DFT results

1. SnGe$_5$ [P2$_1$/m], Ga$_{Sn}$, 1 in 8: LDA (remark: doubtful: it includes the strain energy of another functional's geometry) ΔE$_{sub}$ -0.16 eV
2. (11-20) PtMnBaO$_6$ surface [P312], 10.2 Å film: r²SCAN+rVV10 largest local spin magnetic moment μ$_{spin}$ 2.480 Bohr magnetons
3. In3Ga3Al2P8 [Pmm2], neutral Al-on-In antisite (site 2 of 2), 64-atom cell, from the pure elements: HSE06 (remark: doubtful: it includes the strain energy of another functional's geometry) ΔE$_f$ -0.92 eV
4. Ga$_6$N$_3$PAs$_2$ [P31m]: PET-OMAD-S (machine-learned potential) bulk modulus B$_0$ 98 GPa
5. Nb$_2$TiZrN$_4$ [P3m1], P$_{N}$ (next to 3 Nb and 3 Ti), 1 in 16: HSE06 N(E) within ~0.4 eV of E$_F$ 0.216 states/eV per atom
6. (0 1 0) K$_5$H$_3$F$_2$ surface [C2/m], 7.7 Å film: HSE06 ionization energy 4.07 eV
7. HgCaSrP$_2$ [Cmc2$_1$]: r²SCAN+D4 mean atomic volume 24.6 Å3/atom
8. Sn$_5$Si$_2$Ge$_7$ [R3m], neutral Vac$_{Ge}$ (site 4 of 7), 42-atom cell: PBEsol N(E) within ~0.4 eV of E$_F$ 0.217 states/eV per atom
9. CuRh$_2$Sr$_3$ [R-3c], neutral Vac$_{Sr}$, 24-atom cell: HSE06 N(E) within ~0.4 eV of E$_F$ 0.334 states/eV per atom
10. (11-20) SrBaSeTe surface [R3m], 9.3 Å film: WC calculated bandgap 1.77 eV
11. InPd$_4$Sr [F-43m], Co$_{Pd}$, 1 in 16: TM (remark: doubtful: it includes the strain energy of another functional's geometry) ΔE$_{sub}$ 1.04 eV
12. Ti2TaGe [P4/mmm]: PBEsol elastic tensor component C$_{13}$ 103.2 GPa, elastic tensor component C$_{33}$ 265.0 GPa, elastic tensor component C$_{44}$ 90.77 GPa, Poisson's ratio (Hill) 0.335
13. InIr$_4$Sr$_2$Sb$_3$ [C222], Ga$_{Sb}$ (4-fold site), 1 in 9: SOGGA11 N(E) within ~0.4 eV of E$_F$ 0.551 states/eV per atom
14. Bi4Sb2SeTe8, sheet: r2SCAN lattice constant a 4.334 angstrom, cell length b 11.51 angstrom, vertical distance between the top and bottom atoms 7.410 angstrom
15. Nb$_2$HfB$_4$ [Immm]: PBEsol+DMFT largest paramagnetic-state d-shell local moment at long times 0.067 Bohr magnetons, max. instantaneous d moment 1.682 Bohr magnetons, mass enhancement m*/m 1.053
16. BiSn$_2$Ga$_2$ [P4/mbm]: LDA mean atomic volume 23.7 Å3/atom